- system with formula (HF)2(H2S): counterpoise-corrected MP2/CBS with CCSD(T) correction for pairs and strains binding energy per monomer 16.6 kJ mol⁻¹
- (HF)2(HCl)3: PySCF (PBE-D3) binding energy per monomer 24.2 kJ mol⁻¹, relative many-body contribution to the interaction energy 44.1 %, BE of the weakest-bound monomer 58.5 kJ mol⁻¹
- (HF)(HCl)3(H2O): PySCF (B3LYP-D4) binding energy per monomer 23.3 kJ mol⁻¹, relative many-body contribution to the interaction energy 33.3 %, max. bond length increase Δd(H–F) 5.66 pm